First-principles data

a-In–Ga–Zn–O with cation ratio In:Ga:Zn = 3:1:1, O atom (bonded to 3 In and 1 Zn; 2.91 Å from the defect) at interstitial H (charge -1; as a hydroxyl; nearest metals In at 2.7 Å, In at 2.7 Å, In at 2.7 Å, In at 2.8 Å and Ga at 3.1 Å)
functional: DFT (r2SCAN)
remark: not checked against measurements; a learned potential made the glass; metals trap two of the electrons, and in HSE06 such forms are almost never as stable as charge +1; includes a lasting rearrangement of the glass; without the cell's charged background, about 0.2 eV higher per unit of positive charge; with the core hole its sign may differ
ΔEB(O 1s, initial state) with respect to the pristine-film O average: 0.66 eV
O 1s binding energy shift in the initial-state approximation, relative to the same atom without the defect: 0.09 eV

amorphous Ga-Zn mixed oxide with a molar Ga-to-Zn ratio of 2:1, O atom (bonded to 2 Ga and 1 Zn; 3.00 Å from the defect) at an O vacancy (charge 0; the missing O was bonded to 2 Ga and 1 Zn; nearest metals Ga at 1.4 Å, Ga at 1.7 Å, Zn at 2.1 Å, Ga at 3.5 Å and Ga at 3.8 Å)
functional: DFT (r2SCAN)
remark: not checked against measurements; a learned potential made the glass; with the core hole its sign may differ
ΔEB(O 1s, initial state) with respect to the pristine-film O average: -0.35 eV
O 1s binding energy shift in the initial-state approximation, relative to the same atom without the defect: -0.06 eV

amorphous In-Ga-Zn oxide (In:Ga:Zn = 1:3:6), O atom (neighbours Ga at 1.82 Å (which has 4 O), Zn at 1.98 Å (4 O), In at 2.06 Å (4 O)), defect-free, quenched sample 7
functional: DFT (r2SCAN)
remark: not checked against measurements; a learned potential made the glass
ΔEB(O 1s, initial state) with respect to the pristine-film O average: 0.15 eV

amorphous In-Zn mixed oxide with a molar In-to-Zn ratio of 1:3, O atom (bonded to 4 Zn; 2.52 Å from the defect) at interstitial H (charge -1; as H on metal; nearest metals Zn at 1.5 Å, Zn at 1.8 Å, Zn at 2.1 Å, Zn at 2.7 Å and Zn at 3.1 Å)
functional: DFT (r2SCAN)
remark: not checked against measurements; a learned potential made the glass; usually not the lowest form at this charge; without the cell's charged background, about 0.2 eV higher per unit of positive charge; with the core hole its sign may differ
ΔEB(O 1s, initial state) with respect to the pristine-film O average: -0.37 eV
O 1s binding energy shift in the initial-state approximation, relative to the same atom without the defect: 0.00 eV

amorphous In-Ga mixed oxide with a molar In-to-Ga ratio of 1:1, O atom (bonded to 2 In and 2 Ga; 3.45 Å from the defect) at interstitial H (charge -1; as H on metal; nearest metals In at 1.8 Å, Ga at 2.9 Å, Ga at 3.0 Å, Ga at 3.2 Å and Ga at 3.3 Å)
functional: DFT (r2SCAN)
remark: not checked against measurements; a learned potential made the glass; usually not the lowest form at this charge; without the cell's charged background, about 0.2 eV higher per unit of positive charge; with the core hole its sign may differ
ΔEB(O 1s, initial state) with respect to the pristine-film O average: 0.17 eV
O 1s binding energy shift in the initial-state approximation, relative to the same atom without the defect: 0.02 eV

amorphous Ga-Zn mixed oxide with a molar Ga-to-Zn ratio of 1:1, O atom (bonded to 1 Ga and 2 Zn; to 1 Ga and 3 Zn without the defect; 3.89 Å from the defect) at interstitial H (charge -1; as a hydroxyl; nearest metals Zn at 2.4 Å, Zn at 2.5 Å, Ga at 2.6 Å, Ga at 2.7 Å and Zn at 2.7 Å)
functional: DFT (r2SCAN)
remark: not checked against measurements; a learned potential made the glass; metals trap two of the electrons; includes a lasting rearrangement of the glass; without the cell's charged background, about 0.2 eV higher per unit of positive charge; with the core hole its sign may differ
ΔEB(O 1s, initial state) with respect to the pristine-film O average: 0.03 eV
O 1s binding energy shift in the initial-state approximation, relative to the same atom without the defect: -0.33 eV

a-In–Ga–Zn–O with cation ratio In:Ga:Zn = 2:1:3, O atom (bonded to 2 In and 1 Ga; 2.68 Å from the defect) at an O vacancy (charge +2; the missing O was bonded to 2 In and 2 Zn; nearest metals In at 2.3 Å, In at 2.6 Å, Zn at 2.7 Å, Zn at 3.0 Å and Zn at 3.1 Å)
functional: DFT (r2SCAN)
remark: not checked against measurements; a learned potential made the glass; without the cell's charged background, about 0.2 eV higher per unit of positive charge; with the core hole its sign may differ
ΔEB(O 1s, initial state) with respect to the pristine-film O average: 0.16 eV
O 1s binding energy shift in the initial-state approximation, relative to the same atom without the defect: 0.36 eV

amorphous In-Zn mixed oxide with a molar In-to-Zn ratio of 1:1, O atom (bonded to 1 In and 3 Zn; 3.88 Å from the defect) at an O vacancy with one H 3.6 Å away (charge -1; as H on metal; the missing O was bonded to 1 In and 3 Zn; the metals nearest to the vacant site are In at 2.0 Å, Zn at 2.1 Å, In at 2.4 Å, In at 2.6 Å and Zn at 3.1 Å)
functional: DFT (r2SCAN)
remark: not checked against measurements; a learned potential made the glass; it may ionize in a larger cell; metals trap two of the electrons, and in HSE06 such forms are almost never as stable as charge +1; without the cell's charged background, about 0.2 eV higher per unit of positive charge; with the core hole its sign may differ
ΔEB(O 1s, initial state) with respect to the pristine-film O average: 0.21 eV
O 1s binding energy shift in the initial-state approximation, relative to the same atom without the defect: -0.19 eV

a-In–Ga–Zn–O with cation ratio In:Ga:Zn = 1:1:4, O atom (bonded to 1 In, 1 Ga and 2 Zn; 3.42 Å from the defect) at interstitial H (charge +1; as a hydroxyl; nearest metals Zn at 2.3 Å, Ga at 2.4 Å, Zn at 2.5 Å, Ga at 2.6 Å and Zn at 3.1 Å)
functional: DFT (r2SCAN)
remark: not checked against measurements; a learned potential made the glass; includes a lasting rearrangement of the glass; without the cell's charged background, about 0.2 eV higher per unit of positive charge; with the core hole its sign may differ
ΔEB(O 1s, initial state) with respect to the pristine-film O average: 0.26 eV
O 1s binding energy shift in the initial-state approximation, relative to the same atom without the defect: -0.17 eV

amorphous In-Zn oxide (In:Zn = 2:1), O atom (bonded to 2 In and 2 Zn; 3.67 Å from the defect) at an O vacancy (charge 0; the missing O was bonded to 3 In and 1 Zn; nearest metals In at 2.0 Å, In at 2.1 Å, In at 2.5 Å, Zn at 2.8 Å and In at 3.0 Å)
functional: DFT (r2SCAN)
remark: not checked against measurements; a learned potential made the glass; it may ionize in a larger cell; with the core hole its sign may differ
ΔEB(O 1s, initial state) with respect to the pristine-film O average: 0.33 eV
O 1s binding energy shift in the initial-state approximation, relative to the same atom without the defect: 0.06 eV

amorphous Ga2O3 (a-Ga2O3), O atom (bonded to 3 Ga; 3.12 Å from the defect) at interstitial H (charge +1; as a hydroxyl; nearest metals Ga at 2.3 Å, Ga at 2.3 Å, Ga at 2.5 Å, Ga at 2.5 Å and Ga at 3.1 Å)
functional: DFT (r2SCAN)
remark: not checked against measurements; a learned potential made the glass; without the cell's charged background, about 0.2 eV higher per unit of positive charge; with the core hole its sign may differ
ΔEB(O 1s, initial state) with respect to the pristine-film O average: -0.47 eV
O 1s binding energy shift in the initial-state approximation, relative to the same atom without the defect: 0.13 eV

amorphous InGaZnO4 (cooled at 3 K/ps), O atom (bonded to 2 In, 1 Ga and 1 Zn; to 2 In and 1 Ga without the defect; 2.99 Å from the defect) at an O vacancy holding two H (charge 0; as two H on metals; the missing O was bonded to 2 In and 2 Zn; nearest metals In at 2.0 Å, Zn at 2.0 Å, Zn at 2.2 Å, In at 2.7 Å and Ga at 3.3 Å)
functional: DFT (r2SCAN)
remark: not checked against measurements; a learned potential made the glass; with the core hole its sign may differ
ΔEB(O 1s, initial state) with respect to the pristine-film O average: -0.06 eV
O 1s binding energy shift in the initial-state approximation, relative to the same atom without the defect: 0.16 eV

amorphous In-Zn oxide (In:Zn = 5:1), O atom (bonded to 4 In; 3.17 Å from the defect) at an O vacancy holding two H (charge +2; as one H on metal and a hydroxyl; the missing O was bonded to 3 In; nearest metals In at 2.0 Å, In at 2.1 Å, In at 2.3 Å, Zn at 3.4 Å and In at 3.6 Å)
functional: DFT (r2SCAN)
remark: not checked against measurements; a learned potential made the glass; without the cell's charged background, about 0.2 eV higher per unit of positive charge; with the core hole its sign may differ
ΔEB(O 1s, initial state) with respect to the pristine-film O average: 0.28 eV
O 1s binding energy shift in the initial-state approximation, relative to the same atom without the defect: 0.27 eV

amorphous In-Ga oxide (In:Ga = 1:2), O atom (neighbours Ga at 1.85 Å (which has 4 O), Ga at 1.86 Å (4 O), Ga at 1.96 Å (5 O); 3.0 Å from the defect) at an O vacancy (charge +2; the missing O was bonded to 3 Ga; nearest metals Ga at 2.2 Å, Ga at 2.6 Å, Ga at 2.6 Å, Ga at 3.1 Å and Ga at 3.2 Å)
functional: DFT (r2SCAN)
remark: not checked against measurements; a learned potential made the glass; includes a lasting rearrangement of the glass; without the cell's charged background, about 0.2 eV higher per unit of positive charge; with the core hole its sign may differ
ΔEB(O 1s, initial state) with respect to the pristine-film O average: 0.48 eV
O 1s binding energy shift in the initial-state approximation, relative to the same atom without the defect: 0.74 eV

a-In–Ga–Zn–O with cation ratio In:Ga:Zn = 4:2:3, O atom (bonded to 2 In and 2 Zn; 3.34 Å from the defect) at an O vacancy with one H 2.2 Å away (charge -1; as H on metal; the missing O was bonded to 2 In and 2 Ga; the metals nearest to the vacant site are In at 1.5 Å, Zn at 1.7 Å, In at 2.3 Å, Ga at 2.8 Å and Ga at 3.7 Å)
functional: DFT (r2SCAN)
remark: not checked against measurements; a learned potential made the glass; metals trap two of the electrons, and in HSE06 such forms are almost never as stable as charge +1; without the cell's charged background, about 0.2 eV higher per unit of positive charge; with the core hole its sign may differ
ΔEB(O 1s, initial state) with respect to the pristine-film O average: 0.40 eV
O 1s binding energy shift in the initial-state approximation, relative to the same atom without the defect: 0.36 eV

amorphous Ga-Zn mixed oxide with a molar Ga-to-Zn ratio of 1:5, O atom (bonded to 1 Ga and 2 Zn; to 1 Ga and 3 Zn without the defect; 3.04 Å from the defect) at interstitial H (charge +1; as a hydroxyl; nearest metals Zn at 2.5 Å, Zn at 2.6 Å, Zn at 2.6 Å, Zn at 2.7 Å and Zn at 2.7 Å)
functional: DFT (r2SCAN)
remark: not checked against measurements; a learned potential made the glass; includes a lasting rearrangement of the glass; without the cell's charged background, about 0.2 eV higher per unit of positive charge; with the core hole its sign may differ
ΔEB(O 1s, initial state) with respect to the pristine-film O average: 0.63 eV
O 1s binding energy shift in the initial-state approximation, relative to the same atom without the defect: -0.16 eV

a-In–Ga–Zn–O with cation ratio In:Ga:Zn = 3:2:1, O atom (bonded to 3 In; 3.33 Å from the defect) at interstitial H (charge -1; as a hydroxyl; nearest metals Ga at 2.5 Å, In at 2.7 Å, In at 2.9 Å, In at 2.9 Å and In at 3.0 Å)
functional: DFT (r2SCAN)
remark: not checked against measurements; a learned potential made the glass; it may ionize in a larger cell; metals trap two of the electrons, and in HSE06 such forms are almost never as stable as charge +1; includes a lasting rearrangement of the glass; without the cell's charged background, about 0.2 eV higher per unit of positive charge; with the core hole its sign may differ
ΔEB(O 1s, initial state) with respect to the pristine-film O average: -0.20 eV
O 1s binding energy shift in the initial-state approximation, relative to the same atom without the defect: -0.06 eV

a-In–Ga–Zn–O with cation ratio In:Ga:Zn = 2:3:1, O atom (bonded to 1 In and 3 Ga; to 3 Ga without the defect; 2.70 Å from the defect) at an O vacancy holding one H (charge -1; as H on metal; the missing O was bonded to 2 In and 2 Ga; nearest metals In at 1.6 Å, In at 2.1 Å, Ga at 2.2 Å, Ga at 2.3 Å and Zn at 3.4 Å)
functional: DFT (r2SCAN)
remark: not checked against measurements; a learned potential made the glass; metals trap two of the electrons, and in HSE06 such forms are almost never as stable as charge +1; without the cell's charged background, about 0.2 eV higher per unit of positive charge; with the core hole its sign may differ
ΔEB(O 1s, initial state) with respect to the pristine-film O average: 0.47 eV
O 1s binding energy shift in the initial-state approximation, relative to the same atom without the defect: -0.27 eV

amorphous In-Ga oxide (In:Ga = 2:1), O atom (bonded to 3 In; 3.49 Å from the defect) at an O vacancy (charge 0; the missing O was bonded to 2 In and 1 Ga; nearest metals In at 1.9 Å, In at 2.1 Å, Ga at 2.2 Å, In at 3.6 Å and In at 3.6 Å)
functional: DFT (r2SCAN)
remark: not checked against measurements; a learned potential made the glass; it may ionize in a larger cell; with the core hole its sign may differ
ΔEB(O 1s, initial state) with respect to the pristine-film O average: -0.66 eV
O 1s binding energy shift in the initial-state approximation, relative to the same atom without the defect: -0.01 eV

a-In–Ga–Zn–O with cation ratio In:Ga:Zn = 5:1:3, O atom (bonded to 2 In and 2 Zn; 3.73 Å from the defect) at interstitial H (charge -1; as a hydroxyl; nearest metals Zn at 2.5 Å, Zn at 2.8 Å, In at 2.8 Å, In at 2.8 Å and Zn at 2.8 Å)
functional: DFT (r2SCAN)
remark: not checked against measurements; a learned potential made the glass; it may ionize in a larger cell; metals trap two of the electrons, and in HSE06 such forms are almost never as stable as charge +1; includes a lasting rearrangement of the glass; without the cell's charged background, about 0.2 eV higher per unit of positive charge; with the core hole its sign may differ
ΔEB(O 1s, initial state) with respect to the pristine-film O average: 0.04 eV
O 1s binding energy shift in the initial-state approximation, relative to the same atom without the defect: 0.29 eV

a-In–Ga–Zn–O with cation ratio In:Ga:Zn = 1:4:1, O atom (bonded to 1 In, 1 Ga and 1 Zn; 3.59 Å from the defect) at an O vacancy holding one H (charge -1; as H on metal; the missing O was bonded to 1 In, 1 Ga and 1 Zn; nearest metals Ga at 1.5 Å, In at 1.8 Å, Zn at 2.3 Å, In at 3.4 Å and Ga at 3.6 Å)
functional: DFT (r2SCAN)
remark: not checked against measurements; a learned potential made the glass; metals trap two of the electrons, and in HSE06 such forms are almost never as stable as charge +1; without the cell's charged background, about 0.2 eV higher per unit of positive charge; with the core hole its sign may differ
ΔEB(O 1s, initial state) with respect to the pristine-film O average: -0.67 eV
O 1s binding energy shift in the initial-state approximation, relative to the same atom without the defect: -0.15 eV

amorphous Ga-Zn mixed oxide with a molar Ga-to-Zn ratio of 5:1, O atom (bonded to 2 Ga; 1.71 Å from the defect) at interstitial H (charge +1; as a hydroxyl; nearest metals Ga at 2.3 Å, Ga at 2.3 Å, Ga at 2.5 Å, Ga at 3.3 Å and Ga at 3.3 Å)
functional: DFT (r2SCAN)
remark: not checked against measurements; a learned potential made the glass; without the cell's charged background, about 0.2 eV higher per unit of positive charge; with the core hole its sign may differ
ΔEB(O 1s, initial state) with respect to the pristine-film O average: -0.25 eV
O 1s binding energy shift in the initial-state approximation, relative to the same atom without the defect: 0.33 eV

amorphous In-Ga-Zn oxide (In:Ga:Zn = 2:1:1), O atom (bonded to 4 In; 3.69 Å from the defect) at interstitial H (charge -1; as a hydroxyl; nearest metals Zn at 2.6 Å, In at 2.7 Å, In at 3.0 Å, In at 3.1 Å and In at 3.1 Å)
functional: DFT (r2SCAN)
remark: not checked against measurements; a learned potential made the glass; metals trap two of the electrons, and in HSE06 such forms are almost never as stable as charge +1; includes a lasting rearrangement of the glass; without the cell's charged background, about 0.2 eV higher per unit of positive charge; with the core hole its sign may differ
ΔEB(O 1s, initial state) with respect to the pristine-film O average: 0.54 eV
O 1s binding energy shift in the initial-state approximation, relative to the same atom without the defect: -0.21 eV

amorphous In-Zn mixed oxide with a molar In-to-Zn ratio of 1:5, O atom (bonded to 2 In and 2 Zn; 3.68 Å from the defect) at an O vacancy holding one H (charge -1; as H on metal; the missing O was bonded to 1 In and 3 Zn; nearest metals Zn at 1.9 Å, Zn at 2.0 Å, Zn at 2.1 Å, In at 2.6 Å and Zn at 3.1 Å)
functional: DFT (r2SCAN)
remark: not checked against measurements; a learned potential made the glass; metals trap two of the electrons, and in HSE06 such forms are almost never as stable as charge +1; without the cell's charged background, about 0.2 eV higher per unit of positive charge; with the core hole its sign may differ
ΔEB(O 1s, initial state) with respect to the pristine-film O average: 0.26 eV
O 1s binding energy shift in the initial-state approximation, relative to the same atom without the defect: 0.11 eV

a-In–Ga–Zn–O with cation ratio In:Ga:Zn = 2:1:2, O atom (bonded to 1 In, 2 Ga and 1 Zn; to 1 In, 1 Ga and 2 Zn without the defect; 2.05 Å from the defect) at an O vacancy (charge +2; the missing O was bonded to 2 In, 1 Ga and 1 Zn; nearest metals Ga at 2.1 Å, Zn at 2.4 Å, In at 2.4 Å, In at 2.7 Å and Ga at 3.0 Å)
functional: DFT (r2SCAN)
remark: not checked against measurements; a learned potential made the glass; includes a lasting rearrangement of the glass; without the cell's charged background, about 0.2 eV higher per unit of positive charge; with the core hole its sign may differ
ΔEB(O 1s, initial state) with respect to the pristine-film O average: 0.49 eV
O 1s binding energy shift in the initial-state approximation, relative to the same atom without the defect: 0.47 eV

amorphous Ga-Zn mixed oxide with a molar Ga-to-Zn ratio of 1:2, O atom (bonded to 3 Ga; 3.09 Å from the defect) at interstitial H (charge -1; as H on metal; nearest metals Zn at 1.6 Å, Zn at 1.7 Å, Ga at 2.7 Å, Zn at 3.0 Å and Ga at 3.5 Å)
functional: DFT (r2SCAN)
remark: not checked against measurements; a learned potential made the glass; usually not the lowest form at this charge; includes a lasting rearrangement of the glass; without the cell's charged background, about 0.2 eV higher per unit of positive charge; with the core hole its sign may differ
ΔEB(O 1s, initial state) with respect to the pristine-film O average: 0.66 eV
O 1s binding energy shift in the initial-state approximation, relative to the same atom without the defect: -0.21 eV

amorphous In-Ga mixed oxide with a molar In-to-Ga ratio of 1:5, O atom (bonded to 3 Ga; 3.73 Å from the defect) at interstitial H (charge -1; as a hydroxyl; nearest metals Ga at 2.4 Å, Ga at 2.5 Å, Ga at 2.5 Å, Ga at 2.7 Å and Ga at 2.8 Å)
functional: DFT (r2SCAN)
remark: not checked against measurements; a learned potential made the glass; metals trap two of the electrons, and in HSE06 such forms are almost never as stable as charge +1; without the cell's charged background, about 0.2 eV higher per unit of positive charge; with the core hole its sign may differ
ΔEB(O 1s, initial state) with respect to the pristine-film O average: 0.60 eV
O 1s binding energy shift in the initial-state approximation, relative to the same atom without the defect: -0.14 eV

a-In–Ga–Zn–O with cation ratio In:Ga:Zn = 4:1:1, O atom (bonded to 3 In; 3.38 Å from the defect) at interstitial H (charge -1; as H on metal; nearest metals In at 1.8 Å, In at 2.1 Å, Zn at 3.0 Å, In at 3.1 Å and In at 3.4 Å)
functional: DFT (r2SCAN)
remark: not checked against measurements; a learned potential made the glass; usually not the lowest form at this charge; without the cell's charged background, about 0.2 eV higher per unit of positive charge; with the core hole its sign may differ
ΔEB(O 1s, initial state) with respect to the pristine-film O average: -0.26 eV
O 1s binding energy shift in the initial-state approximation, relative to the same atom without the defect: 0.09 eV

a-In–Ga–Zn–O with cation ratio In:Ga:Zn = 3:1:2, O atom (bonded to 1 In and 3 Zn; 3.01 Å from the defect) at an O vacancy holding two H (charge +2; as one H on metal and a hydroxyl; the missing O was bonded to 1 In and 2 Zn; nearest metals Zn at 1.9 Å, Zn at 2.0 Å, In at 2.1 Å, In at 3.3 Å and Ga at 3.4 Å)
functional: DFT (r2SCAN)
remark: not checked against measurements; a learned potential made the glass; without the cell's charged background, about 0.2 eV higher per unit of positive charge; with the core hole its sign may differ
ΔEB(O 1s, initial state) with respect to the pristine-film O average: -0.37 eV
O 1s binding energy shift in the initial-state approximation, relative to the same atom without the defect: 0.16 eV

a-In–Ga–Zn–O with cation ratio In:Ga:Zn = 1:2:1, O atom (bonded to 1 In and 2 Ga; 2.96 Å from the defect) at an O vacancy holding one H (charge +1; as H on metal; the missing O was bonded to 1 In and 2 Ga; nearest metals Ga at 1.7 Å, In at 2.7 Å, Ga at 2.9 Å, Ga at 3.0 Å and Zn at 3.1 Å)
functional: DFT (r2SCAN)
remark: not checked against measurements; a learned potential made the glass; without the cell's charged background, about 0.2 eV higher per unit of positive charge; with the core hole its sign may differ
ΔEB(O 1s, initial state) with respect to the pristine-film O average: -0.17 eV
O 1s binding energy shift in the initial-state approximation, relative to the same atom without the defect: -0.01 eV

amorphous In-Ga oxide (In:Ga = 3:1), O atom (bonded to 4 In; 2.58 Å from the defect) at an O vacancy holding one H (charge +1; as H on metal; the missing O was bonded to 4 In; nearest metals In at 1.9 Å, In at 2.3 Å, In at 2.6 Å, In at 2.8 Å and In at 3.3 Å)
functional: DFT (r2SCAN)
remark: not checked against measurements; a learned potential made the glass; without the cell's charged background, about 0.2 eV higher per unit of positive charge; with the core hole its sign may differ
ΔEB(O 1s, initial state) with respect to the pristine-film O average: 0.45 eV
O 1s binding energy shift in the initial-state approximation, relative to the same atom without the defect: 0.09 eV

a-In–Ga–Zn–O with cation ratio In:Ga:Zn = 5:1:6, O atom (neighbours Zn at 1.98 Å (which has 3 O), Zn at 1.99 Å (4 O), Zn at 2.02 Å (4 O), In at 2.30 Å (6 O); 2.33 Å from the defect) at an O vacancy holding one H (charge +1; as H on metal; the missing O was bonded to 4 Zn; nearest metals Zn at 1.9 Å, Zn at 1.9 Å, Zn at 1.9 Å, Zn at 2.2 Å and Ga at 3.4 Å)
functional: DFT (r2SCAN)
remark: not checked against measurements; a learned potential made the glass; without the cell's charged background, about 0.2 eV higher per unit of positive charge; with the core hole its sign may differ
ΔEB(O 1s, initial state) with respect to the pristine-film O average: 0.50 eV
O 1s binding energy shift in the initial-state approximation, relative to the same atom without the defect: 0.63 eV